First-principles data

orthorhombic thorium titanium boride (ThTiB₄) [Cmmm] by PBEsol -> density of states within about 0.4 eV of the Fermi level 0.333 states/eV per atom
orthorhombic Mg₁₄HfSn intermetallic [Amm2], neutral missing Mg atom (V_Mg) (site 5 of 7), 32 atoms per supercell by LDA -> density of states within about 0.4 eV of the Fermi level 0.492 states/eV per atom
tetragonal scandium manganese aluminum carbide (ScMn₂AlC) [P4/mmm] by r2SCAN -> density of states within about 0.4 eV of the Fermi level 0.450 states/eV per atom, spin polarisation near the Fermi level 5.66 %, largest spin moment on one atom 3.736 μB
Ta2NbN3 [Pmm2] by PBE (remark: doubtful) -> density of states within about 0.4 eV of the Fermi level 0.116 states/eV per atom
WGe2 [I4/mmm] by PBE -> density of states within about 0.4 eV of the Fermi level 0.290 states/eV per atom
orthorhombic ZrGeSi(110) surface [F222], film thickness 4.4 Å by r2SCAN -> density of states within about 0.4 eV of the Fermi level 0.557 states/eV per atom
monoclinic Ta₃V intermetallic [P2/m], biaxial ε_∥ = -0.8% in (001) ∥ {211}_cubic by BLYP -> density of states within about 0.4 eV of the Fermi level 1.400 states/eV per atom
monoclinic TaNb₅CN₂ [Cm] by PBEsol -> density of states within about 0.4 eV of the Fermi level 0.370 states/eV per atom
orthorhombic GeSi₄C [Imm2], neutral missing Si atom (V_Si) (site 1 of 4), 30 atoms per supercell by PBE -> density of states within about 0.4 eV of the Fermi level 0.062 states/eV per atom
tetragonal Fe [I4/mmm], neutral Fe vacancy (V_Fe), 32 atoms per supercell by PBE -> density of states within about 0.4 eV of the Fermi level 1.265 states/eV per atom, spin polarisation near the Fermi level 0.00 %, net spin moment of the cell 2.618 μB, largest spin moment on one atom 2.029 μB
Hf3Zr2N5 [R-3m], neutral Hf-on-Zr antisite, 30-atom cell by PBEsol -> density of states within about 0.4 eV of the Fermi level 0.302 states/eV per atom
cubic lanthanum boride (LaB₆) [Pm3̄m], neutral native La interstitial (Laᵢ), 28 atoms per supercell by PBEsol -> density of states within about 0.4 eV of the Fermi level 0.230 states/eV per atom